DFT results

With r2SCAN, we obtain for S trapped at a vacancy of Mo in MoSi2 [I4/mmm] (remark: not checked against measurements) a common logarithm of the vacancy content per matrix atom that puts half of the S in S–vacancy complexes at 100 °C of -65.0, a common logarithm of the vacancy content per matrix atom that puts half of the S in S–vacancy complexes at 400 °C of -36.3 and a common logarithm of the vacancy content per matrix atom that puts half of the S in S–vacancy complexes at 800 °C of -22.9. Calculations on the bound vacancy–sulfur pair in Ti [#194] with RPBE on rescaled r2SCAN geometries (remark: not checked against measurements) yield a common logarithm of the vacancy content per matrix atom that puts half of the S in S–vacancy complexes at 100 °C of -17.8, a common logarithm of the vacancy content per matrix atom that puts half of the S in S–vacancy complexes at 400 °C of -10.3 and a common logarithm of the vacancy content per matrix atom that puts half of the S in S–vacancy complexes at 800 °C of -6.9. With r2SCAN, we obtain for one S atom captured by the Zr monovacancy in zirconium nitride ZrN [#225] (remark: not checked against measurements; the lowest interstitial has a host atom off its site, which may take a high barrier to reach; in the undisturbed crystal it would dissolve less, bind to vacancies much more strongly and perhaps move faster; the small cell strains the interstitial, raising its energy) a common logarithm of the vacancy content per matrix atom that puts half of the S in S–vacancy complexes at 100 °C of -23.8, a common logarithm of the vacancy content per matrix atom that puts half of the S in S–vacancy complexes at 400 °C of -13.3 and a common logarithm of the vacancy content per matrix atom that puts half of the S in S–vacancy complexes at 800 °C of -8.4.